Calculated properties

Formula & Symmetry & System & Functional & Result \\
\hline
calcium magnesium hydride CaMg$_2$H$_6$ & P4/mmm & +2.4% biaxial strain in the (110) plane & DFT-PBEsol & lowest ω$_{opt}$(Γ) (< 0 if imaginary) 120.7 cm⁻¹; ⟨ε$_∞$⟩ 4.032; polarization-averaged long-wavelength refractive index 2.008 \\
CaBeF$_4$ (calcium fluoroberyllate) & I4$_1$/a & - & SevenNet-0 (machine-learned potential) & lowest ω$_{opt}$(Γ) (< 0 if imaginary) 133.0 cm⁻¹ \\
barium titanium sulfide Ba$_3$Ti$_2$S$_7$ & I4/mmm & - & PET-OMAD-S (machine-learned potential) & lowest ω$_{opt}$(Γ) (< 0 if imaginary) -29.20 cm⁻¹ \\
ordered Hg$_{0.5}$Zn$_{0.5}$S & Cm & - & DFT-r2SCAN & lowest ω$_{opt}$(Γ) (< 0 if imaginary) 21.76 cm⁻¹ \\
HgZnSn2Sb4 & I-4 & +1.5% shear strain between [110] and [001] & PET-OMat-S (machine-learned potential) & lowest ω$_{opt}$(Γ) (< 0 if imaginary) 30.88 cm⁻¹ \\
CaBiO$_2$I & I4mm & - & SOGGA11 & lowest ω$_{opt}$(Γ) (< 0 if imaginary) 44.70 cm⁻¹ \\
intermetallic IrPtCuAl & Pmmm & - & DFT-PBEsol & lowest ω$_{opt}$(Γ) (< 0 if imaginary) 75.78 cm⁻¹ \\
scandium aluminum nitride ScAl$_2$N$_3$ & Imm2 & - & DFT-r2SCAN & lowest ω$_{opt}$(Γ) (< 0 if imaginary) 218.3 cm⁻¹; ⟨ε$_∞$⟩ 5.106; polarization-averaged long-wavelength refractive index 2.260 \\
TiAs$_2$O$_6$Cl$_2$ & P-3 & - & HSE06+D3(BJ) & lowest ω$_{opt}$(Γ) (< 0 if imaginary) 74.76 cm⁻¹ \\
yttrium tin selenide Y$_2$SnSe$_4$ & C2/m & - & DFT-r2SCAN & lowest ω$_{opt}$(Γ) (< 0 if imaginary) 36.48 cm⁻¹ \\
L12 TiPt$_3$ & Pm-3m & - & EAM (force field) & lowest ω$_{opt}$(Γ) (< 0 if imaginary) 92.19 cm⁻¹ \\
calcium tantalum nitride CaTaN$_2$ & R-3m & - & PET-OMat-S (machine-learned potential) & lowest ω$_{opt}$(Γ) (< 0 if imaginary) 154.0 cm⁻¹ \\
ordered Ba$_{0.25}$Ca$_{0.75}$S & P4/mmm & - & DFT (LDA) & lowest ω$_{opt}$(Γ) (< 0 if imaginary) 60.30 cm⁻¹ \\
ZnTe (zinc telluride) & - & +3% shear strain between [110] and [001] & DFT-PBEsol & lowest ω$_{opt}$(Γ) (< 0 if imaginary) 179.2 cm⁻¹ \\
Ba$_3$Sr$_3$P$_3$ICl$_2$ & Cm & -3.6% biaxial strain in the (001) plane, other dimensions held & DFT-PBEsol & lowest ω$_{opt}$(Γ) (< 0 if imaginary) 61.68 cm⁻¹ \\
BaGa3Al & I4mm & - & DFT (LDA) & lowest ω$_{opt}$(Γ) (< 0 if imaginary) 65.23 cm⁻¹ \\